Calculated properties

We ran r2SCAN+D4 on Ca2As3PN8 (P1) (remark: doubtful: it includes the strain energy of another functional's geometry) and found that its mixing enthalpy with respect to Cc CaP2N4 and Cc CaAs2N4 is 11.9 meV/atom.